| Compound | Symmetry | System | Theory | Remark | Result |
|---|---|---|---|---|---|
| MoWO6 | P4mm | - | GLLB-SC | doubtful | hole mass (harmonic mean over directions) 1.706 m_e |
| Ba2TiSnO6 | P4/mmm | +1.2% uniaxial strain along [001] | PBE | - | lattice constant a 4.097 Å; lattice constant c 8.280 Å; density 6.418 g/cm³; mean distance to the nearest neighbour 2.195 Å; shortest distance from O to its first shell of neighbours 1.992 Å; longest distance from O to its first shell of neighbours 2.148 Å |
| In2Pd3Ge | R-3m | - | PBEsol | - | theoretical band gap 0.0 eV |
| CrMoN2 | P3m1 | - | PBE | doubtful | density of states within about 0.2 eV of the Fermi level 0.577 states/eV per atom |
| CdHg4S5 | R3m | - | Stillinger-Weber (force field) | - | lowest optical phonon at the zone centre (negative if imaginary) 33.75 cm⁻¹ |
| FePtPd6 | Cmcm | - | vdW-DF | - | density of states within about 0.4 eV of the Fermi level 1.132 states/eV per atom; spin polarisation near the Fermi level -26.66 %; largest spin moment on one atom 3.364 μB |
| HfZrTi2Se8 | P422 | - | MACE-MPA-0 (machine-learned potential) | - | volume 23 Å³/atom |
| Li2PdAl | F-43m | - | PBE | - | density of states within about 0.2 eV of the Fermi level 0.374 states/eV per atom; mean Fermi velocity 8.399 10⁵ m/s |
| Nb3C2 | P63/mmc | - | optB88-vdW | - | theoretical band gap 0.0 eV |
| 1T-PdTe2 | - | under 6 GPa pressure | MACE-MPA-0 (machine-learned potential) | without LO-TO splitting | highest zone-center phonon 172 cm-1 |
| Sc2InGaSe6 | R3 | - | LDA | - | formation energy -1.1 eV/atom |
| AlPO4 | I-4 | - | GW (G0W0 from PBE) | - | theoretical smallest direct gap 8.970 eV |